Relaxed structures from a DFT study of these cases:
- an O vacancy with added N near the interface of amorphous ZrO2 on amorphous Al2O3
- an O vacancy near the interface of amorphous ZrO2 on amorphous Al2O3

They can include metastable forms and reference structures, such as a clean host or a free molecule. Learned potentials proposed many of the starting structures, and made any amorphous part.

A periodic cell (Al52NO157Zr40, charge +1), relaxed in r2SCAN:
250
Lattice="11 0 0 0 11 0 0 0 23.5601" pbc="T T T"
O 0.686 4.498 0.135
Al 3.277 7.122 0.096
Zr 0.006 6.549 0.161
Zr 4.605 2.227 0.411
Zr 1.098 9.458 0.362
O 9.59 3.085 0.52
O 7.035 7.23 0.515
O 2.305 0.135 0.568
O 3.719 5.396 0.562
Zr 8.113 1.771 0.806
O 10.06 8.271 1.041
Zr 8.009 8.893 1.065
Zr 4.468 9.965 1.063
O 1.61 7.558 1.312
O 4.356 7.757 1.441
O 8.58 10.911 1.41
O 7.442 4.973 1.575
O 0.839 1.92 1.656
O 6.293 9.796 1.785
Zr 5.374 5.764 1.853
O 4.323 1.039 1.987
O 5.003 3.634 1.994
Zr 0.013 3.78 2.14
O 10.219 5.841 2.111
O 0.729 9.848 2.366
O 6.966 1.581 2.583
Zr 2.083 0.578 2.754
O 3.319 9.834 2.761
Zr 10.683 8.069 3.02
O 1.645 4.281 3.055
O 8.507 8.933 3.117
Zr 3.026 7.896 3.315
Zr 8.336 5.347 3.364
O 3.98 6.107 3.381
O 6.676 6.694 3.367
Zr 7.461 10.766 3.459
Zr 5.211 2.33 3.566
O 9.528 3.597 3.569
O 1.282 7.084 3.93
O 3.346 1.519 4.138
O 9.117 0.736 4.173
O 6.99 3.902 4.176
O 9.442 6.97 4.375
O 1.004 0.761 4.462
O 6.064 9.554 4.468
Zr 2.721 4.916 4.574
O 4.455 3.843 4.68
Zr 7.5 7.935 4.863
O 10.939 8.977 4.937
Zr 8.409 2.498 5.008
O 6.542 1.423 5.161
O 3.491 8.282 5.297
Zr 10.449 10.834 5.504
O 8.497 9.696 5.639
O 1.865 3.368 5.676
O 7.601 5.969 5.654
Zr 5.924 4.709 5.905
Zr 2.385 1.384 5.972
Zr 10.962 7.155 6.014
O 1.647 5.888 6.097
Zr 4.861 9.479 6.171
O 10.079 1.975 6.267
O 10.245 5.177 6.27
O 4.199 0.437 6.397
O 4.23 5.838 6.359
O 7.743 3.482 6.687
O 6.572 8.31 6.674
O 1.359 10.827 6.75
O 4.97 3.279 7.168
Zr 0.77 4.143 7.201
Zr 2.993 6.944 7.447
O 1.173 8.101 7.392
Zr 5.886 1.469 7.46
Zr 8.554 5.286 7.516
O 9.446 7.354 7.638
Zr 7.919 9.679 7.591
O 10.013 10.449 7.563
O 7.894 0.813 7.692
O 1.526 2.294 7.946
O 6.491 5.396 7.9
O 5.932 10.375 7.927
O 3.834 8.74 7.989
Zr 9.679 1.614 8.257
O 10.043 3.779 8.433
Zr 0.829 9.859 8.439
O 1.542 5.583 8.508
O 4.264 1.132 9.046
Zr 5.208 4.317 8.953
O 6.352 2.58 9.209
O 4.059 6.179 9.335
O 8.568 9.315 9.53
Zr 4.423 10.107 9.511
O 0.047 0.668 9.566
O 3.325 3.596 9.553
O 8.62 5.651 9.553
O 2.329 10.602 9.61
Zr 2.248 1.729 9.799
Zr 9.578 7.442 9.948
O 9.02 2.161 10.113
O 0.38 8.563 10.112
O 5.896 8.556 10.151
Zr 2.24 5.101 10.321
O 0.942 3.601 10.632
Zr 9.558 4.082 10.629
O 5.867 10.977 10.803
Zr 5.543 1.942 10.983
O 5.487 4.148 11.043
Zr 4.577 7.308 11.021
O 2.387 7.016 11.136
O 10.614 5.997 11.152
Zr 7.379 9.648 11.198
O 3.616 9.132 11.262
Zr 10.193 0.89 11.48
O 3.632 1.726 11.483
O 8.525 7.852 11.612
O 1.258 1.402 11.83
Zr 1.532 8.938 11.845
O 8.246 0.372 11.94
O 8.177 4.443 12.086
N 3.103 6.067 12.104
O 6.19 6.583 12.188
O 10.178 2.796 12.256
Al 6.474 4.829 12.272
O 10.906 10.083 12.341
Al 0.887 3.189 12.408
O 6.413 2.136 12.851
Al 10.741 6.24 12.923
Al 2.717 1.252 12.95
Al 7.567 7.353 13.117
O 1.003 7.496 13.233
O 7.003 9.108 13.156
O 0.654 4.768 13.286
O 2.083 10.457 13.435
Al 8.074 1.386 13.484
O 2.215 2.914 13.588
O 9.062 6.276 13.687
O 4.208 0.648 13.821
O 9.805 0.8 13.842
Al 2.682 6.624 13.892
O 6.571 4.636 14.034
O 3.505 8.229 14.123
Al 0.266 10.71 14.104
Al 8.349 4.575 14.172
Al 5.587 1.575 14.341
O 8.606 2.849 14.441
Al 3.573 10.039 14.47
O 4.336 5.887 14.591
O 6.99 0.505 14.671
Al 6.838 9.736 14.814
Al 1.488 4.077 14.891
O 6.753 7.307 14.886
O 0.822 1.206 15.108
Al 10.175 2.14 15.11
Al 4.898 7.559 15.155
Al 5.345 4.638 15.293
O 1.925 5.813 15.315
O 5.17 9.501 15.401
O 10.76 9.657 15.418
O 5.174 2.837 15.528
O 10.791 3.823 15.54
O 8.176 9.189 15.828
O 8.377 5.208 15.974
O 3.026 10.792 15.979
Al 8.155 7.32 16.089
O 2.358 3.184 16.208
Al 2.148 1.331 16.262
O 9.933 7.083 16.377
O 9.566 1.217 16.493
Al 10.185 5.186 16.635
Al 9.272 10.415 16.561
Al 0.012 8.454 16.693
O 4.312 7.361 16.817
Al 2.187 6.238 17.045
O 5.787 4.888 17.051
Al 4.304 10.319 17.21
Al 5.444 2.428 17.307
O 1.588 7.922 17.348
O 5.239 0.757 17.434
O 7.189 2.85 17.523
Al 7.582 4.655 17.506
O 0.643 5.514 17.58
Al 8.443 1.651 17.75
O 7.317 7.149 17.673
O 10.297 9.686 17.828
O 7.969 10.966 17.816
O 2.422 1.53 17.969
Al 2.484 3.374 18
Al 5.577 7.623 17.992
O 9.508 4.358 18.114
O 3.133 5.184 18.116
O 5.506 9.35 18.196
O 2.939 10.065 18.416
O 4.349 3.163 18.59
Al 4.851 4.979 18.645
Al 2.092 8.651 18.891
Al 6.864 10.209 18.914
O 1.098 3.539 19.152
O 9.069 2.039 19.32
Al 0.075 5.045 19.251
O 7.541 5.101 19.252
O 5.272 6.587 19.362
Al 10.641 10.365 19.43
Al 2.627 0.492 19.477
Al 7.962 6.931 19.459
O 9.696 6.815 19.663
O 7.624 8.81 19.705
O 0.8 0.617 19.766
Al 8.743 3.818 19.772
O 0.632 8.97 19.843
O 1.073 6.218 20.205
O 3.002 7.903 20.175
O 6.645 0.402 20.28
Al 0.932 2.296 20.398
O 2.688 1.992 20.49
O 5.285 4.425 20.459
Al 3.919 3.203 20.594
Al 10.96 7.538 20.608
O 9.389 10.762 20.574
Al 8.207 1.259 20.716
O 10.182 4.218 20.744
O 3.691 10.618 20.784
Al 2.647 6.299 21.021
O 7.768 3.02 21.05
Al 5.667 6.069 21.182
O 7.232 6.925 21.196
O 2.931 4.518 21.36
Al 7.204 8.667 21.415
Al 3.919 8.858 21.394
Al 5.227 0.261 21.452
O 5.006 2.209 21.611
O 5.619 9.342 21.696
Al 6.322 3.449 21.851
O 4.282 6.942 21.949
O 0.393 2.401 22.104
O 0.03 8.065 22.307
Al 9.481 10.606 22.326
O 8.42 0.994 22.488
Al 10.294 3.842 22.55
O 6.315 5.054 22.612
O 8.355 9.27 22.603
O 1.922 6.352 22.688
O 9.375 5.499 22.94
Al 2.455 4.536 23.129
O 3.081 8.907 23.062
O 0.026 10.948 23.063
O 5.085 0.324 23.235
O 2.722 2.763 23.443
Al 1.234 1.515 23.48
O 6.55 2.684 23.505
Al 7.704 5.704 23.493

A periodic cell (Al52NO157Zr40, charge +2, net moment 1 μB), relaxed in r2SCAN:
250
Lattice="11 0 0 0 11 0 0 0 23.5601" pbc="T T T"
Al 3.469 7.065 0.013
O 0.731 4.483 0.183
Zr 0.045 6.526 0.229
Zr 4.632 2.205 0.41
Zr 1.107 9.425 0.373
O 2.316 0.103 0.542
O 9.604 3.085 0.55
O 3.819 5.34 0.532
O 7.061 7.199 0.538
Zr 8.133 1.762 0.803
Zr 8.039 8.862 1.043
O 10.068 8.237 1.069
Zr 4.509 9.948 1.071
O 8.61 10.895 1.398
O 1.534 7.551 1.497
O 4.375 7.688 1.455
O 0.865 1.907 1.636
O 7.461 4.951 1.599
O 6.326 9.764 1.762
Zr 5.401 5.71 1.925
O 4.352 0.993 1.967
O 5.027 3.594 2.004
Zr 0.043 3.744 2.194
O 10.248 5.808 2.153
O 0.713 9.866 2.363
O 6.98 1.557 2.559
Zr 2.079 0.526 2.704
O 3.317 9.768 2.74
Zr 10.728 8.029 3.063
O 8.531 8.894 3.11
O 1.608 4.19 3.24
Zr 3.01 7.817 3.255
Zr 8.36 5.337 3.387
O 3.952 6.051 3.418
O 6.67 6.678 3.398
Zr 7.546 10.757 3.439
Zr 5.25 2.297 3.556
O 9.533 3.594 3.59
O 9.178 0.773 4.119
O 3.386 1.425 4.078
O 6.981 3.893 4.148
O 1.344 7.008 4.075
O 1.016 0.791 4.408
O 9.462 6.955 4.406
O 6.092 9.574 4.409
O 4.407 3.78 4.658
Zr 2.69 4.903 4.739
Zr 7.516 7.952 4.864
Zr 8.456 2.487 5.026
O 10.963 8.952 4.952
O 6.605 1.392 5.153
O 3.559 8.373 5.353
Zr 10.489 10.844 5.47
O 8.496 9.769 5.574
O 7.592 5.973 5.653
Zr 2.449 1.405 5.846
Zr 5.888 4.728 5.827
O 1.915 3.343 5.966
Zr 10.939 7.116 6.111
Zr 4.973 9.703 6.127
O 4.214 5.878 6.225
O 10.048 1.956 6.278
O 10.212 5.122 6.301
O 4.261 0.607 6.421
O 1.668 5.875 6.35
O 7.585 3.461 6.665
O 6.585 8.422 6.665
O 1.393 10.939 6.739
O 4.944 3.333 7.087
Zr 3.117 7.313 7.116
Zr 6.052 1.671 7.442
Zr 0.667 4.153 7.428
O 1.23 8.188 7.379
Zr 8.46 5.264 7.501
O 10.076 10.414 7.493
O 9.423 7.388 7.567
Zr 7.972 9.767 7.559
O 7.98 0.865 7.737
O 6.345 5.467 7.864
O 3.879 9.017 7.934
O 5.969 10.544 7.898
Zr 9.814 1.573 8.342
O 0.931 2.281 8.391
O 9.738 3.762 8.457
Zr 0.914 9.968 8.454
O 0.599 5.774 8.72
O 2.856 4.078 8.765
Zr 4.968 4.429 8.819
O 4.38 1.516 9.069
O 6.443 2.894 9.182
O 3.781 6.479 9.265
O 8.507 5.778 9.493
O 8.553 9.22 9.464
Zr 4.432 10.337 9.466
O 2.398 10.953 9.459
O 10.762 0.251 9.71
Zr 2.461 2.083 9.796
Zr 9.654 7.397 9.827
Zr 1.957 5.559 10.081
O 0.551 8.468 10.11
O 9.023 2.072 10.178
O 5.806 8.679 10.161
Zr 9.127 4.082 10.612
O 5.992 0.125 10.658
Zr 5.728 2.107 10.94
O 1.754 3.795 10.893
O 4.954 4.265 10.932
Zr 4.53 7.43 10.972
O 10.556 5.851 11.125
O 3.461 9.177 11.085
Zr 7.444 9.679 11.142
Zr 10.251 0.972 11.515
O 3.781 1.763 11.495
O 8.563 7.805 11.551
O 1.307 1.494 11.747
O 7.492 4.172 11.656
O 2.58 6.79 11.676
Zr 1.477 8.901 11.886
O 8.286 0.336 11.998
O 10.307 3.114 12.084
O 6.059 6.601 12.162
Al 1.032 3.339 12.39
Al 5.918 4.815 12.357
O 10.925 10.105 12.358
Al 2.762 1.267 12.89
O 6.392 2.075 12.91
Al 10.65 6.16 12.855
Al 7.54 7.278 12.986
O 7.03 9.051 13.059
O 0.753 7.516 13.244
O 0.952 4.974 13.275
Al 8.073 1.345 13.505
N 4.057 5.361 13.454
O 8.96 6.006 13.506
O 2.083 10.446 13.457
Al 2.347 6.504 13.588
O 2.19 2.855 13.669
O 4.195 0.592 13.816
O 9.915 0.92 13.771
O 6.557 4.529 14.049
O 3.425 8.058 14.02
Al 0.292 10.717 14.113
Al 8.282 4.531 14.317
Al 5.593 1.448 14.354
O 8.637 2.835 14.404
Al 3.57 9.975 14.453
O 7.022 0.407 14.675
Al 6.855 9.621 14.726
O 4.502 5.689 14.754
O 6.78 7.266 14.816
Al 1.591 4.095 14.935
Al 10.242 2.155 15.109
Al 4.84 7.539 15.092
O 0.838 1.156 15.202
O 5.167 9.371 15.199
O 2.053 5.828 15.302
Al 5.516 4.396 15.443
O 10.718 9.661 15.4
O 10.839 3.868 15.468
O 5.262 2.634 15.671
O 8.153 9.161 15.836
O 8.377 5.171 16.01
O 3.135 10.783 16.011
Al 8.137 7.324 16.08
O 2.413 3.168 16.24
Al 2.197 1.318 16.279
O 9.93 7.065 16.303
O 9.562 1.224 16.454
Al 10.238 5.203 16.629
Al 9.253 10.406 16.561
Al 0.013 8.447 16.668
O 4.275 7.247 16.756
Al 2.302 6.274 17.015
O 5.839 4.837 17.127
O 1.594 7.935 17.35
Al 4.203 10.35 17.385
Al 5.518 2.308 17.479
O 7.239 2.837 17.615
Al 7.634 4.673 17.595
O 0.699 5.543 17.557
O 7.309 7.085 17.646
O 5.345 0.63 17.771
Al 8.523 1.655 17.778
O 10.298 9.669 17.817
O 7.988 10.989 17.809
Al 5.553 7.542 17.94
O 2.512 1.5 17.985
Al 2.528 3.358 18.025
O 9.545 4.387 18.121
O 3.161 5.156 18.132
O 5.433 9.258 18.103
O 2.844 10.059 18.492
O 4.377 3.122 18.633
Al 4.86 4.933 18.696
Al 6.723 10.3 18.801
Al 2.031 8.616 18.936
O 1.105 3.529 19.117
Al 0.124 5.052 19.23
O 9.162 2.035 19.345
O 7.59 5.118 19.323
O 5.278 6.559 19.343
Al 10.62 10.357 19.426
Al 2.578 0.503 19.544
Al 7.962 6.99 19.451
O 7.538 8.869 19.601
O 0.76 0.641 19.75
O 9.693 6.869 19.66
Al 8.787 3.816 19.814
O 0.599 8.973 19.891
O 1.068 6.226 20.234
O 2.994 7.9 20.203
O 6.646 0.402 20.285
Al 0.868 2.326 20.4
O 2.637 2.012 20.522
O 5.271 4.417 20.481
Al 3.894 3.196 20.65
O 9.378 10.734 20.579
Al 8.223 1.232 20.708
Al 10.939 7.535 20.659
O 10.241 4.2 20.759
O 3.677 10.638 20.805
O 7.764 2.985 21.013
Al 2.646 6.296 21.05
Al 5.737 6.069 21.158
O 7.243 7.006 21.159
Al 7.206 8.75 21.334
O 2.908 4.521 21.379
Al 3.917 8.879 21.396
Al 5.236 0.266 21.458
O 5.005 2.203 21.624
O 5.609 9.359 21.679
Al 6.343 3.438 21.844
O 4.337 6.921 21.923
O 0.388 2.389 22.127
Al 9.492 10.601 22.335
O 0.078 8.038 22.359
O 8.449 1.001 22.484
O 6.425 5.057 22.55
Al 10.329 3.838 22.594
O 8.356 9.267 22.578
O 1.987 6.364 22.763
O 9.423 5.492 22.966
O 3.123 8.859 23.088
O 0.049 10.912 23.056
O 5.114 0.311 23.235
Al 2.486 4.516 23.159
O 2.747 2.74 23.439
Al 1.254 1.493 23.466
O 6.57 2.689 23.497
Al 7.746 5.682 23.527

A periodic cell (Al52NO157Zr40, charge +2, net moment 1 μB), relaxed in r2SCAN:
250
Lattice="11 0 0 0 11 0 0 0 23.5601" pbc="T T T"
O 0.684 4.489 0.139
Al 3.271 7.119 0.108
Zr 0.004 6.54 0.168
Zr 4.608 2.208 0.406
Zr 1.1 9.446 0.363
O 9.589 3.08 0.52
O 7.026 7.233 0.511
O 2.308 0.124 0.582
O 3.716 5.395 0.575
Zr 8.119 1.76 0.815
O 10.059 8.271 1.037
Zr 8.002 8.892 1.061
Zr 4.461 9.959 1.075
O 1.629 7.55 1.322
O 4.351 7.76 1.448
O 8.579 10.906 1.437
O 7.437 4.976 1.558
O 0.829 1.911 1.659
O 6.293 9.798 1.783
Zr 5.362 5.765 1.851
O 4.333 1.027 1.99
O 5 3.631 1.986
Zr 0.002 3.772 2.135
O 10.2 5.843 2.108
O 0.725 9.829 2.375
O 6.968 1.586 2.599
Zr 2.074 0.573 2.754
O 3.319 9.832 2.787
O 1.64 4.311 3.013
Zr 10.64 8.081 3.022
O 8.491 8.919 3.114
Zr 8.319 5.343 3.335
Zr 2.976 7.893 3.295
O 3.953 6.121 3.381
O 6.659 6.686 3.364
Zr 7.447 10.756 3.457
Zr 5.19 2.339 3.551
O 9.509 3.597 3.561
O 1.227 7.094 3.937
O 3.298 1.574 4.102
O 9.093 0.754 4.184
O 6.972 3.923 4.184
O 9.39 6.961 4.379
O 6.021 9.54 4.443
O 0.992 0.747 4.47
Zr 2.691 4.92 4.553
O 4.429 3.853 4.675
Zr 7.451 7.926 4.859
O 10.879 8.986 4.945
Zr 8.378 2.519 5
O 6.503 1.444 5.161
O 3.425 8.252 5.324
Zr 10.424 10.849 5.484
O 1.791 3.365 5.609
O 8.435 9.711 5.61
O 7.509 5.995 5.714
Zr 5.865 4.708 5.926
Zr 2.377 1.416 5.963
Zr 10.902 7.133 5.988
O 1.587 5.873 6.075
Zr 4.807 9.481 6.13
O 4.199 0.445 6.275
O 10.067 2.029 6.263
O 10.144 5.173 6.252
O 4.17 5.836 6.374
O 7.65 3.458 6.697
O 6.509 8.333 6.669
O 1.362 10.871 6.776
Zr 0.68 4.119 7.124
O 4.842 3.258 7.167
O 1.114 8.109 7.348
Zr 5.838 1.476 7.355
Zr 2.937 6.983 7.412
Zr 8.464 5.278 7.529
O 9.968 10.457 7.54
O 7.844 0.821 7.621
O 9.367 7.354 7.638
Zr 7.846 9.703 7.557
O 1.519 2.36 7.921
O 5.853 10.416 7.895
O 6.403 5.322 7.955
O 3.764 8.78 7.984
Zr 9.615 1.614 8.232
O 9.981 3.758 8.416
Zr 0.766 9.85 8.39
O 1.39 5.596 8.453
O 3.959 1.069 8.876
Zr 5.072 4.25 8.973
O 6.185 2.483 9.207
O 4.038 6.115 9.357
O 0.061 0.727 9.516
O 8.481 9.355 9.5
Zr 4.361 10.154 9.474
O 8.575 5.62 9.552
O 3.162 3.706 9.708
Zr 2.225 1.827 9.774
O 2.215 10.412 9.841
Zr 9.498 7.465 9.876
O 5.863 8.513 10.015
O 0.178 8.657 10.009
O 8.936 2.128 10.079
Zr 2.044 5.378 10.269
O 5.894 0 10.648
Zr 9.568 4.033 10.566
O 2.435 7.419 10.58
O 0.815 3.74 10.662
Zr 4.616 7.394 10.937
Zr 5.632 1.943 11.087
O 5.497 4.121 11.076
O 10.63 6.041 11.054
Zr 7.358 9.678 11.178
Zr 10.218 0.824 11.44
O 3.709 1.665 11.444
O 3.852 9.237 11.421
Zr 1.708 9.14 11.478
O 8.434 7.848 11.558
O 1.291 1.456 11.784
O 8.264 0.341 11.947
O 8.232 4.481 12.096
O 10.127 2.695 12.195
O 6.113 6.594 12.194
Al 6.519 4.849 12.255
O 0 10.055 12.304
Al 0.824 3.196 12.386
N 2.159 6.15 12.515
Al 10.642 6.157 12.82
Al 2.76 1.297 12.926
O 6.509 2.146 12.904
O 1.202 7.205 12.919
Al 7.543 7.378 13.103
O 6.986 9.129 13.141
O 0.401 4.675 13.375
O 2.17 10.481 13.363
Al 8.169 1.391 13.494
O 2.211 2.992 13.529
O 9.052 6.339 13.663
O 4.25 0.72 13.852
O 9.865 0.755 13.851
O 6.624 4.654 14.018
Al 8.4 4.575 14.147
Al 0.355 10.677 14.063
Al 2.887 6.581 14.179
O 3.545 8.213 14.202
Al 5.662 1.58 14.399
O 8.701 2.856 14.442
Al 3.622 10.06 14.434
O 4.447 5.9 14.647
O 7.078 0.52 14.691
Al 6.911 9.762 14.804
Al 1.486 4.022 14.922
O 6.812 7.318 14.882
O 0.9 1.197 15.072
Al 10.24 2.104 15.134
Al 5.016 7.632 15.205
Al 5.456 4.642 15.329
O 1.933 5.762 15.392
O 5.241 9.53 15.37
O 10.876 9.604 15.375
O 5.254 2.867 15.542
O 10.851 3.752 15.659
O 8.248 9.183 15.802
O 8.417 5.201 15.962
O 3.053 10.74 15.966
Al 8.22 7.308 16.083
O 2.428 3.15 16.202
Al 2.208 1.294 16.257
O 9.994 7.062 16.361
O 9.622 1.191 16.509
Al 9.312 10.405 16.567
Al 10.204 5.152 16.659
Al 0.069 8.439 16.685
O 4.42 7.402 16.835
O 5.845 4.898 17.079
Al 2.148 6.188 17.134
Al 4.341 10.3 17.204
O 5.252 0.76 17.342
Al 5.483 2.427 17.318
O 1.634 7.893 17.362
O 7.228 2.837 17.535
Al 7.634 4.646 17.526
O 0.624 5.501 17.64
O 7.388 7.146 17.678
Al 8.488 1.641 17.76
O 10.351 9.673 17.809
O 8.015 10.951 17.825
O 2.445 1.498 17.968
Al 2.519 3.333 18.01
Al 5.657 7.639 18.027
O 9.494 4.334 18.12
O 3.163 5.169 18.14
O 5.565 9.371 18.203
O 2.982 10.049 18.417
O 4.381 3.15 18.587
Al 4.891 4.978 18.662
Al 2.132 8.641 18.9
Al 6.928 10.191 18.941
O 1.116 3.521 19.156
O 9.098 2.025 19.339
Al 0.086 5.028 19.302
O 7.557 5.091 19.276
O 5.321 6.591 19.379
Al 10.669 10.347 19.427
Al 2.652 0.472 19.483
Al 7.998 6.903 19.486
O 9.731 6.785 19.686
O 7.653 8.775 19.726
O 0.826 0.596 19.772
Al 8.75 3.799 19.787
O 0.659 8.953 19.837
O 1.1 6.202 20.225
O 3.028 7.885 20.183
O 6.67 0.391 20.285
Al 0.952 2.276 20.401
O 2.71 1.982 20.483
O 5.294 4.42 20.461
Al 3.933 3.197 20.606
Al 10.992 7.529 20.619
O 9.409 10.74 20.567
Al 8.228 1.248 20.729
O 10.19 4.206 20.753
O 3.706 10.604 20.789
Al 2.671 6.285 21.042
O 7.779 3.004 21.063
Al 5.682 6.06 21.196
O 7.262 6.9 21.233
O 2.946 4.505 21.381
Al 7.219 8.642 21.435
Al 3.936 8.845 21.405
Al 5.244 0.244 21.454
O 5.02 2.196 21.615
O 5.637 9.327 21.695
Al 6.333 3.433 21.862
O 4.295 6.932 21.964
O 0.403 2.391 22.104
O 0.05 8.068 22.315
Al 9.503 10.589 22.32
O 8.443 0.977 22.496
Al 10.302 3.831 22.556
O 6.31 5.036 22.621
O 8.371 9.262 22.608
O 1.925 6.342 22.699
O 9.381 5.497 22.94
Al 2.457 4.526 23.144
O 3.084 8.901 23.065
O 0.039 10.942 23.067
O 5.082 0.305 23.235
Al 1.236 1.504 23.484
O 6.556 2.663 23.512
O 2.723 2.75 23.454
Al 7.702 5.714 23.473
